{"formula": "SrRhZnIn", "sg": "R3m, No. 160", "xc": "r²SCAN", "field gradient Vzz (Zn) [×10²¹ V/m²]": 8.09, "field gradient's asymmetry (Zn)": 0.00, "quadrupole coupling size (Zn) [MHz]": 23.9, "highest NQR line (Zn) [MHz]": 7.16, "field gradient Vzz (In) [×10²¹ V/m²]": 0.21, "field gradient's asymmetry (In)": 0.00}
{"formula": "Ti₃Pt", "sg": "Pm3̄n, No. 223", "xc": "r²SCAN", "field gradient Vzz (Ti) [×10²¹ V/m²]": 4.74, "field gradient's asymmetry (Ti)": 0.00, "quadrupole coupling size (Ti) [MHz]": 28.3, "highest NQR line (Ti) [MHz]": 6.07}
{"formula": "Sn₂GeS₄", "sg": "Cm, No. 8", "xc": "r2SCAN+rVV10", "field gradient Vzz (Sn) [×10²¹ V/m²]": 12.5, "field gradient's asymmetry (Sn)": 0.57, "field gradient Vzz (Ge) [×10²¹ V/m²]": -7.29, "field gradient's asymmetry (Ge)": 0.32, "quadrupole coupling size (Ge) [MHz]": 34.6, "highest NQR line (Ge) [MHz]": 5.71}
{"formula": "Fr2PbF6", "sg": "P-3m1", "xc": "r²SCAN", "field gradient Vzz (Fr) [×10²¹ V/m²]": -0.77, "field gradient's asymmetry (Fr)": 0.00, "field gradient Vzz (Pb) [×10²¹ V/m²]": 8.01, "field gradient's asymmetry (Pb)": 0.00, "field gradient Vzz (F) [×10²¹ V/m²]": 13.2, "field gradient's asymmetry (F)": 0.05}
{"formula": "Fr4NpO5", "sg": "I4", "xc": "r2SCAN+U", "field gradient Vzz (Fr) [×10²¹ V/m²]": 27.5, "field gradient's asymmetry (Fr)": 0.95}
{"formula": "C₁₃H₉ClO₂", "sg": "P1̄, No. 2", "xc": "r2SCAN+rVV10", "field gradient Vzz (Cl) [×10²¹ V/m²]": 34.8, "field gradient's asymmetry (Cl)": 0.10, "quadrupole coupling size (Cl) [MHz]": 68.7, "highest NQR line (Cl) [MHz]": 34.4}
{"formula": "RbTaOBr₂Cl₂", "sg": "C2, No. 5", "xc": "r2SCAN+rVV10", "field gradient Vzz (Rb) [×10²¹ V/m²]": 2.73, "field gradient's asymmetry (Rb)": 0.61, "quadrupole coupling size (Rb) [MHz]": 8.81, "highest NQR line (Rb) [MHz]": 4.67, "field gradient Vzz (Ta) [×10²¹ V/m²]": -51.3, "field gradient's asymmetry (Ta)": 0.12}
{"formula": "Rb₂Mg(SeO₃)₂", "sg": "R3̄m, No. 166", "xc": "r²SCAN", "field gradient Vzz (Rb) [×10²¹ V/m²]": -3.47, "field gradient's asymmetry (Rb)": 0.00, "quadrupole coupling size (Rb) [MHz]": 11.2, "highest NQR line (Rb) [MHz]": 5.59, "field gradient Vzz (Mg) [×10²¹ V/m²]": -0.176, "field gradient's asymmetry (Mg)": 0.00}
{"formula": "Na₃Cd₂PdO₆", "sg": "C2/m, No. 12", "xc": "r²SCAN", "field gradient Vzz (Cd) [×10²¹ V/m²]": 6.29, "field gradient's asymmetry (Cd)": 0.19}
{"formula": "MnRhZn₂", "sg": "I4/mmm, No. 139", "xc": "r²SCAN", "field gradient Vzz (Mn) [×10²¹ V/m²]": 5.56, "field gradient's asymmetry (Mn)": 0.00, "quadrupole coupling size (Mn) [MHz]": 44.4, "highest NQR line (Mn) [MHz]": 13.3, "field gradient Vzz (Rh) [×10²¹ V/m²]": 1.61, "field gradient's asymmetry (Rh)": 0.00}
{"formula": "Zn₂Mn(PO₄)₂", "sg": "P1̄, No. 2", "xc": "r2SCAN+U", "field gradient Vzz (Zn) [×10²¹ V/m²]": -1.89, "field gradient's asymmetry (Zn)": 0.83, "quadrupole coupling size (Zn) [MHz]": 5.58, "highest NQR line (Zn) [MHz]": 1.52, "field gradient Vzz (Mn) [×10²¹ V/m²]": 13.4, "field gradient's asymmetry (Mn)": 0.38}
{"formula": "NaInSn₂Br₆", "sg": "P1, No. 1", "xc": "r2SCAN+rVV10", "field gradient Vzz (Na) [×10²¹ V/m²]": 0.53, "field gradient's asymmetry (Na)": 0.49, "quadrupole coupling size (Na) [MHz]": 1.32, "highest NQR line (Na) [MHz]": 0.686, "field gradient Vzz (In) [×10²¹ V/m²]": -2.24, "field gradient's asymmetry (In)": 0.66}
{"formula": "C₃H₇CdCl₂NO₂", "sg": "Pna2₁, No. 33", "xc": "r2SCAN+rVV10", "field gradient Vzz (N) [×10²¹ V/m²]": 1.73, "field gradient's asymmetry (N)": 0.81, "quadrupole coupling size (N) [MHz]": 0.853, "highest NQR line (N) [MHz]": 0.811, "field gradient Vzz (Cd) [×10²¹ V/m²]": 3.74, "field gradient's asymmetry (Cd)": 0.70}
{"formula": "MoSb", "sg": "P4/nmm, No. 129", "xc": "r2SCAN+rVV10", "field gradient Vzz (Mo) [×10²¹ V/m²]": -0.77, "field gradient's asymmetry (Mo)": 0.00, "quadrupole coupling size (Mo) [MHz]": 0.407, "highest NQR line (Mo) [MHz]": 0.122, "field gradient Vzz (Sb) [×10²¹ V/m²]": -14.7, "field gradient's asymmetry (Sb)": 0.00}
{"formula": "LaGa₄", "sg": "I4/mmm, No. 139", "xc": "r²SCAN", "field gradient Vzz (La) [×10²¹ V/m²]": 2.01, "field gradient's asymmetry (La)": 0.00, "quadrupole coupling size (La) [MHz]": 10.0, "highest NQR line (La) [MHz]": 2.15}
{"formula": "HfGa2", "sg": "Cmmm", "xc": "r²SCAN", "field gradient Vzz (Hf) [×10²¹ V/m²]": 6.99, "field gradient's asymmetry (Hf)": 0.51, "quadrupole coupling size (Hf) [MHz]": 570, "highest NQR line (Hf) [MHz]": 119}